Relaxed structures from a DFT study of CHOH adsorbed on Al/Ru-terminated RuAl(110)

They can include metastable forms and reference structures, such as a clean host or a free molecule. Learned potentials proposed many of the starting structures, and made any amorphous part.

A slab (Al32CH2ORu32), relaxed in rev-vdW-DF2 with the first 32 atoms held:
68
Lattice="10.3674 0 0 -3.4558 9.7744 0 0 0 22.5" pbc="T T F"
Ru 0.864 1.222 6
Al 3.456 1.222 6
Ru 6.048 1.222 6
Al 8.639 1.222 6
Al 0 3.665 6
Ru 2.592 3.665 6
Al 5.184 3.665 6
Ru 7.776 3.665 6
Ru -0.864 6.109 6
Al 1.728 6.109 6
Ru 4.32 6.109 6
Al 6.912 6.109 6
Al -1.728 8.553 6
Ru 0.864 8.553 6
Al 3.456 8.553 6
Ru 6.048 8.553 6
Al 0 0 8.116
Ru 2.592 0 8.116
Al 5.184 0 8.116
Ru 7.776 0 8.116
Ru -0.864 2.444 8.116
Al 1.728 2.444 8.116
Ru 4.32 2.444 8.116
Al 6.912 2.444 8.116
Al -1.728 4.887 8.116
Ru 0.864 4.887 8.116
Al 3.456 4.887 8.116
Ru 6.048 4.887 8.116
Ru -2.592 7.331 8.116
Al 0 7.331 8.116
Ru 2.592 7.331 8.116
Al 5.184 7.331 8.116
Ru 0.866 1.241 10.246
Al 3.459 1.218 10.203
Ru 6.044 1.227 10.205
Al 8.628 1.199 10.178
Al 0.003 3.668 10.247
Ru 2.581 3.656 10.24
Al 5.185 3.672 10.207
Ru 7.786 3.667 10.212
Ru -0.864 6.103 10.211
Al 1.744 6.122 10.175
Ru 4.321 6.108 10.207
Al 6.903 6.114 10.212
Ru 6.047 8.55 10.204
Al -1.735 8.553 10.207
Ru 0.86 8.553 10.202
Al 3.454 8.555 10.231
Ru 7.812 0.052 12.313
Ru 4.377 2.409 12.286
Al 6.922 2.467 12.339
Al 3.463 4.865 12.325
Ru 6.032 4.9 12.305
Al 8.581 4.931 12.297
Al -0.026 7.325 12.336
Ru 2.55 7.272 12.306
Ru 7.755 7.341 12.305
Al 5.146 7.354 12.339
Ru -0.825 9.743 12.286
Al 1.774 9.734 12.339
Al -3.442 9.769 12.313
Al 1.826 2.395 12.407
Ru -0.877 2.479 12.397
Ru 0.834 4.895 12.399
C 0.175 3.551 13.762
O 1.366 2.714 14.306
H -0.339 3.93 14.663
H 1.013 1.939 14.796

A slab (Al32CH2ORu32), relaxed in rev-vdW-DF2 with the first 32 atoms held:
68
Lattice="10.3674 0 0 -3.4558 9.7744 0 0 0 22.5" pbc="T T F"
Ru 0.864 1.222 6
Al 3.456 1.222 6
Ru 6.048 1.222 6
Al 8.639 1.222 6
Al 0 3.665 6
Ru 2.592 3.665 6
Al 5.184 3.665 6
Ru 7.776 3.665 6
Ru -0.864 6.109 6
Al 1.728 6.109 6
Ru 4.32 6.109 6
Al 6.912 6.109 6
Al -1.728 8.553 6
Ru 0.864 8.553 6
Al 3.456 8.553 6
Ru 6.048 8.553 6
Al 0 0 8.116
Ru 2.592 0 8.116
Al 5.184 0 8.116
Ru 7.776 0 8.116
Ru -0.864 2.444 8.116
Al 1.728 2.444 8.116
Ru 4.32 2.444 8.116
Al 6.912 2.444 8.116
Al -1.728 4.887 8.116
Ru 0.864 4.887 8.116
Al 3.456 4.887 8.116
Ru 6.048 4.887 8.116
Ru -2.592 7.331 8.116
Al 0 7.331 8.116
Ru 2.592 7.331 8.116
Al 5.184 7.331 8.116
Ru 0.864 1.218 10.208
Al 3.447 1.228 10.214
Ru 6.055 1.219 10.207
Al 8.649 1.233 10.201
Al 0.001 3.664 10.231
Ru 2.595 3.666 10.208
Al 5.185 3.666 10.215
Ru 7.775 3.666 10.203
Ru -0.865 6.109 10.203
Al 1.72 6.096 10.201
Ru 4.31 6.11 10.206
Al 6.917 6.105 10.207
Ru 0.869 8.546 10.207
Al -1.728 8.551 10.216
Ru 6.043 8.561 10.206
Al 3.455 8.553 10.273
Al 5.126 0.041 12.232
Al 5.235 7.294 12.244
Ru 2.579 0.002 12.308
Al 6.907 2.446 12.329
Ru 9.48 2.399 12.312
Al 1.709 2.457 12.342
Ru 4.314 2.455 12.308
Al -1.697 4.866 12.333
Ru 0.898 4.924 12.312
Al 3.471 4.892 12.334
Ru 6.064 4.881 12.3
Ru -2.581 7.318 12.301
Al -0.004 7.335 12.329
Al 6.911 9.759 12.334
Ru 2.61 7.363 12.461
Ru 4.295 9.746 12.461
C 3.619 8.436 13.926
H 4.416 7.875 14.459
H 2.121 9.482 14.659
O 2.884 8.954 14.986

A slab (Al32CH2ORu32), relaxed in rev-vdW-DF2 with the first 32 atoms held:
68
Lattice="10.3674 0 0 -3.4558 9.7744 0 0 0 22.5" pbc="T T F"
Ru 0.864 1.222 6
Al 3.456 1.222 6
Ru 6.048 1.222 6
Al 8.639 1.222 6
Al 0 3.665 6
Ru 2.592 3.665 6
Al 5.184 3.665 6
Ru 7.776 3.665 6
Ru -0.864 6.109 6
Al 1.728 6.109 6
Ru 4.32 6.109 6
Al 6.912 6.109 6
Al -1.728 8.553 6
Ru 0.864 8.553 6
Al 3.456 8.553 6
Ru 6.048 8.553 6
Al 0 0 8.116
Ru 2.592 0 8.116
Al 5.184 0 8.116
Ru 7.776 0 8.116
Ru -0.864 2.444 8.116
Al 1.728 2.444 8.116
Ru 4.32 2.444 8.116
Al 6.912 2.444 8.116
Al -1.728 4.887 8.116
Ru 0.864 4.887 8.116
Al 3.456 4.887 8.116
Ru 6.048 4.887 8.116
Ru -2.592 7.331 8.116
Al 0 7.331 8.116
Ru 2.592 7.331 8.116
Al 5.184 7.331 8.116
Ru 0.87 1.221 10.205
Al 3.461 1.225 10.207
Ru 6.046 1.222 10.207
Al 8.642 1.221 10.231
Al -0.018 3.648 10.178
Ru 2.59 3.676 10.212
Al 5.191 3.659 10.212
Ru 7.772 3.664 10.204
Ru -0.847 6.118 10.246
Al 1.729 6.113 10.247
Ru 4.313 6.107 10.211
Al 6.914 6.103 10.207
Ru 0.858 8.54 10.24
Ru 6.049 8.549 10.202
Al -1.732 8.555 10.203
Al 3.463 8.572 10.175
Ru 2.54 0.044 12.286
Al 5.161 0 12.325
Al 10.314 0.029 12.339
Ru 4.336 2.434 12.305
Al 6.945 2.416 12.339
Ru -0.828 2.494 12.313
Al 1.745 2.463 12.339
Al 3.516 4.848 12.298
Ru 6.064 4.872 12.305
Al 8.63 4.897 12.312
Al 5.186 7.306 12.335
Ru 7.732 7.356 12.286
Ru 4.279 9.717 12.306
Ru 0.901 4.888 12.398
Ru 2.609 7.307 12.398
Al -0.078 7.408 12.408
C 1.561 6.237 13.76
O 0.372 7.082 14.305
H 2.092 5.884 14.662
H -0.244 6.491 14.793

A slab (Al32CH2ORu32), relaxed in rev-vdW-DF2 with the first 32 atoms held:
68
Lattice="10.3674 0 0 -3.4558 9.7744 0 0 0 22.5" pbc="T T F"
Ru 0.864 1.222 6
Al 3.456 1.222 6
Ru 6.048 1.222 6
Al 8.639 1.222 6
Al 0 3.665 6
Ru 2.592 3.665 6
Al 5.184 3.665 6
Ru 7.776 3.665 6
Ru -0.864 6.109 6
Al 1.728 6.109 6
Ru 4.32 6.109 6
Al 6.912 6.109 6
Al -1.728 8.553 6
Ru 0.864 8.553 6
Al 3.456 8.553 6
Ru 6.048 8.553 6
Al 0 0 8.116
Ru 2.592 0 8.116
Al 5.184 0 8.116
Ru 7.776 0 8.116
Ru -0.864 2.444 8.116
Al 1.728 2.444 8.116
Ru 4.32 2.444 8.116
Al 6.912 2.444 8.116
Al -1.728 4.887 8.116
Ru 0.864 4.887 8.116
Al 3.456 4.887 8.116
Ru 6.048 4.887 8.116
Ru -2.592 7.331 8.116
Al 0 7.331 8.116
Ru 2.592 7.331 8.116
Al 5.184 7.331 8.116
Ru 0.881 1.208 10.212
Al 3.465 1.234 10.19
Ru 6.065 1.206 10.232
Al 8.657 1.244 10.206
Al -0.019 3.642 10.217
Al 5.165 3.638 10.237
Ru 2.572 3.676 10.232
Ru 7.755 3.678 10.212
Ru -0.846 6.096 10.208
Al 1.743 6.133 10.206
Ru 4.338 6.093 10.212
Al 6.933 6.139 10.196
Al -1.744 8.53 10.207
Al 3.44 8.527 10.217
Ru 0.846 8.564 10.212
Ru 6.029 8.566 10.208
Ru 7.787 0.017 12.275
Ru 9.486 2.432 12.325
Al 6.888 2.477 12.339
Al -1.701 4.88 12.342
Ru 0.875 4.904 12.275
Al 3.495 4.875 12.341
Ru 6.093 4.952 12.268
Al -0.008 7.342 12.336
Ru 2.587 7.31 12.326
Ru 7.772 7.326 12.326
Al 5.169 7.355 12.341
Al -3.444 9.771 12.336
Ru -0.866 9.773 12.266
Al 1.709 2.443 12.351
Al 1.732 9.756 12.351
Ru 4.307 2.425 12.471
C 4.427 2.59 14.399
H 5.513 4.125 14.569
H 3.921 1.873 15.071
O 5.053 3.472 15.168

A slab (Al32CH2ORu32), relaxed in rev-vdW-DF2 with the first 32 atoms held:
68
Lattice="10.3674 0 0 -3.4558 9.7744 0 0 0 22.5" pbc="T T F"
Ru 0.864 1.222 6
Al 3.456 1.222 6
Ru 6.048 1.222 6
Al 8.639 1.222 6
Al 0 3.665 6
Ru 2.592 3.665 6
Al 5.184 3.665 6
Ru 7.776 3.665 6
Ru -0.864 6.109 6
Al 1.728 6.109 6
Ru 4.32 6.109 6
Al 6.912 6.109 6
Al -1.728 8.553 6
Ru 0.864 8.553 6
Al 3.456 8.553 6
Ru 6.048 8.553 6
Al 0 0 8.116
Ru 2.592 0 8.116
Al 5.184 0 8.116
Ru 7.776 0 8.116
Ru -0.864 2.444 8.116
Al 1.728 2.444 8.116
Ru 4.32 2.444 8.116
Al 6.912 2.444 8.116
Al -1.728 4.887 8.116
Ru 0.864 4.887 8.116
Al 3.456 4.887 8.116
Ru 6.048 4.887 8.116
Ru -2.592 7.331 8.116
Al 0 7.331 8.116
Ru 2.592 7.331 8.116
Al 5.184 7.331 8.116
Ru 0.856 1.224 10.207
Al 3.465 1.216 10.214
Ru 6.048 1.225 10.208
Al 8.63 1.211 10.201
Ru 2.586 3.672 10.207
Al 5.183 3.667 10.216
Ru 7.779 3.657 10.206
Ru -0.854 6.108 10.207
Al 1.735 6.122 10.201
Ru 4.32 6.109 10.203
Al 6.906 6.113 10.207
Al -1.729 8.552 10.215
Ru 0.86 8.552 10.208
Al 3.454 8.553 10.231
Ru 6.048 8.552 10.203
Al 0 3.665 10.273
Al 1.785 2.403 12.232
Al 8.587 4.924 12.244
Ru 7.799 0.045 12.312
Ru 4.332 2.442 12.308
Al 6.911 2.46 12.334
Al 3.46 4.883 12.329
Ru 6.037 4.901 12.3
Al -0.015 7.326 12.334
Ru 2.557 7.294 12.312
Ru 7.759 7.337 12.301
Al 5.153 7.353 12.333
Al -3.451 9.772 12.329
Ru -0.858 9.763 12.308
Al 1.747 9.762 12.342
Ru -0.839 2.472 12.462
Ru 0.845 4.856 12.461
C -0.163 3.782 13.926
H -0.961 4.342 14.458
H 1.335 2.738 14.66
O 0.574 3.268 14.987
